DFT results

Pb substituting for Ru in CsCl-type RuSi (Pm-3m) (1 in 16) was studied in r²SCAN+SOC, where its density of states within about 0.4 eV of the Fermi energy equals 0.299 states/eV per atom.
Au2 In1 Ti3 (P4/mmm) was studied in PBEsol, where its density of states within about 0.4 eV of the Fermi energy equals 1.179 states/eV per atom, its spin polarization near E$_F$ equals 0.43 % and its largest on-site spin moment equals 0.189 μ_B.
Within PBEsol, Cd substituting for Al (7-fold site) in SrZn2Al5 (Immm) (1 in 20) is found to have a density of states within about 0.4 eV of the Fermi energy of 0.297 states/eV per atom.
Neutral V$_\text{Ag}$ in Ag1 Cu2 Pd3 (P4/mmm) (24-atom cell) was studied in HSE06 (remark: doubtful), where its density of states within about 0.4 eV of the Fermi energy equals 0.496 states/eV per atom.
Co substituting for Pd (site 2 of 4) in Pd9AgBi2 (P4/mmm) (1 in 18) was studied in r2SCAN (remark: doubtful), where its density of states within about 0.4 eV of the Fermi energy equals 0.551 states/eV per atom.
Within HSEsol, As$_\text{Ge}$ (4-fold site) in Au2 Ge2 Sr1 (Cmme) (1 in 12) is found to have a density of states within about 0.4 eV of the Fermi energy of 0.338 states/eV per atom.
Within HISS, Hf1 N6 Ti3 Zr2 (P2/m) is found to have a density of states within about 0.4 eV of the Fermi energy of 0.343 states/eV per atom.
Within PBEsol, Zn$_\text{In}$ (next to 4 In, 4 Mg and 4 Y) in In3 Mg2 Y1 (C2/m) (1 in 18) is found to have a density of states within about 0.4 eV of the Fermi energy of 0.405 states/eV per atom.
Hg$_\text{Zn}$ (site 1 of 3) in Ag3 Pd1 Sr2 Zn4 (P-4m2) (12.5% Hg) was studied in TM, where its density of states within about 0.4 eV of the Fermi energy equals 0.464 states/eV per atom.
Within HSE06, Al7 Cu2 La1 Y2 (C2/m) is found to have a density of states within about 0.4 eV of the Fermi energy of 0.328 states/eV per atom.
O substituting for N in LaPdGeN (P4/nmm) (1 in 8) was studied in PBEsol, where its density of states within about 0.4 eV of the Fermi energy equals 0.387 states/eV per atom.
Zn$_\text{Ca}$ in Al1 Ca3 O1 (Pm-3m) (1 in 24) was studied in PBEsol, where its density of states within about 0.4 eV of the Fermi energy equals 0.531 states/eV per atom.
Within LDA, Fe$_\text{Ir}$ (4-fold site) in B2 Hf3 Ir5 (P4/mbm) (1 in 20) is found to have a density of states within about 0.4 eV of the Fermi energy of 0.328 states/eV per atom.
Within HSE06, neutral V$_\text{Au}$ (site 3 of 3) in Au4 Ga3 In1 La2 (P-4m2) (30-atom cell) is found to have a density of states within about 0.4 eV of the Fermi energy of 0.456 states/eV per atom.
La$_\text{Ca}$ in Ca1 Cu1 Pd1 Zn1 (R3m) (1 in 8) was studied in r2SCAN, where its density of states within about 0.4 eV of the Fermi energy equals 0.401 states/eV per atom.
A neutral C vacancy in TiTaCN (R3m) (28-atom cell) was studied in r2SCAN, where its density of states within about 0.4 eV of the Fermi energy equals 0.370 states/eV per atom.
Within rVV10, Ga$_\text{Sn}$ in S3 Se1 Sn1 Ta1 (P3m1) (1 in 4) is found to have a density of states within about 0.4 eV of the Fermi energy of 0.402 states/eV per atom.
Re substituting for Ru in RuO2 (P42/mnm) (1 in 8) was studied in r2SCAN (remark: doubtful: the cells may be in different spin or electronic states, so their differences needn't come from the stated change), where its density of states within about 0.4 eV of the Fermi energy equals 0.426 states/eV per atom, its net spin magnetic moment per cell equals 0.021 μ_B and its largest on-site spin moment equals 0.811 μ_B.
Within BEEF-vdW, Co1 Fe5 Mn1 Pt1 (Amm2) is found to have a density of states within about 0.4 eV of the Fermi energy of 0.739 states/eV per atom, a spin polarization near E$_F$ of -19.71 % and a largest on-site spin moment of 3.225 μ_B.
Within r²SCAN+D3(BJ), Pt3 S3 Se5 V1 (Cm) is found to have a density of states within about 0.4 eV of the Fermi energy of 0.279 states/eV per atom, a spin polarization near E$_F$ of 52.48 % and a largest on-site spin moment of 1.405 μ_B.
Within HSE06, a neutral B interstitial in Sc2TiNi9 (P4/mmm) (48-atom cell) is found to have a density of states within about 0.4 eV of the Fermi energy of 0.400 states/eV per atom.
Within r²SCAN-L, Hf$_\text{Nb}$ (site 1 of 3) in C2 N2 Nb3 Ta5 (P3m1) (1 in 12) is found to have a density of states within about 0.4 eV of the Fermi energy of 0.375 states/eV per atom.
Within r²SCAN+D3(BJ)-ATM, Al$_\text{Ga}$ (11-fold site) in Ca1 Ga6 Pd4 (P-6m2) (5.56% Al) is found to have a density of states within about 0.4 eV of the Fermi energy of 0.332 states/eV per atom.
Within PBEsol, Hf$_\text{Zr}$ in Mo2 Si4 Ti1 Zr1 (Pmm2) (1 in 4) is found to have a density of states within about 0.4 eV of the Fermi energy of 0.623 states/eV per atom.
Cu3 La2 Pt1 Y2 (Pmm2) was studied in r2SCAN, where its density of states within about 0.4 eV of the Fermi energy equals 0.793 states/eV per atom, its modulus of rigidity (Hill average) equals 19.19 GPa, its E$_{VRH}$ equals 52.56 GPa, its Y$_4$PtCu$_3$–La$_4$PtCu$_3$ mixing energy (Pmm2 endmembers as reference) equals 13.88 meV per atom, its Voigt-Reuss-Hill Poisson ratio ν$_{VRH}$ equals 0.370 and its polycrystalline P-wave velocity equals 3.532 km s⁻¹.
Ag8 La1 Zn4 (C2/m) was studied in r²SCAN+D3(BJ)+SOC, where its density of states within about 0.4 eV of the Fermi energy equals 0.393 states/eV per atom.
Br6 Cs1 K1 U1 (F-43m) was studied in MS-PBEl (remark: doubtful), where its density of states within about 0.4 eV of the Fermi energy equals 0.471 states/eV per atom and its spin polarization near E$_F$ equals 100 %.
Within HSE06, W$_\text{Sc}$ in Au4 Mg1 Sc2 Sr1 (R-3m) (1 in 8) is found to have a density of states within about 0.4 eV of the Fermi energy of 0.480 states/eV per atom.
Within r²SCAN+rVV10, Pt$_\text{Au}$ in L12 AuCu$_3$ (Pm-3m) (1 in 8) is found to have a density of states within about 0.4 eV of the Fermi energy of 0.264 states/eV per atom.
Within r²SCAN-L, Hg$_\text{Al}$ (next to 3 Al and 5 Au) in Al5 Au5 Sr2 (Pmmm) (1 in 10) is found to have a density of states within about 0.4 eV of the Fermi energy of 0.382 states/eV per atom.
Within BEEF-vdW, neutral V$_\text{Zr}$ (15-fold site) in Fe1 Sb5 Zr10 (C2) (32-atom cell) is found to have a density of states within about 0.4 eV of the Fermi energy of 0.917 states/eV per atom, a spin polarization near E$_F$ of -0.19 %, a net spin magnetic moment per cell of 3.652 μ_B and a largest on-site spin moment of 2.134 μ_B.
Within r²SCAN+SOC, neutral Al$_\text{Pt}$ in Al1 Mo6 Pt1 (P-4m2) (32-atom cell) is found to have a density of states within about 0.4 eV of the Fermi energy of 0.647 states/eV per atom.